formula & system & functional & remark & Fermi level above the amorphous Al2SiO5 VBM at which charge states +1 and 0 have equal formation energy [eV] & (+1/0) charge transition level below the CBM of amorphous Al2SiO5 [eV] \\
\hline
interstitial O near the interface of Al2SiO5 on GaN(0001) & 5.4 Å into the GaN from interface 2, the N face, (000-1), of GaN against Al2SiO5, bonded to 4 Ga at charge +2, bonded to 3 Ga at charge -2 & DFT-HSE06 & one site in one model; includes a wider rearrangement of the stack; the defect moves or rebonds away from this site; this method missed its lab check & 2.54 & 3.18 \\